LAK on r2SCAN geometries gives an O atom (bonded to 2 In and 2 Zn; 2.79 Å from the defect) at an O vacancy holding one H (charge -1; as H on metal; the missing O was bonded to 2 In and 1 Ga; nearest metals Ga at 1.7 Å, In at 1.9 Å, Ga at 3.3 Å, Zn at 3.6 Å and In at 3.7 Å) in low-density a-InGaZnO4 (ρ = 4.75 g/cm³) (remark: such values missed their lab check; a learned potential made the glass; it may ionize in a larger cell; metals trap two of the electrons, and in HSE06 such forms are almost never as stable as charge +1; the sign means little, as η is near 1) a quadrupole coupling C_Q of ¹⁷O of -2.36 MHz.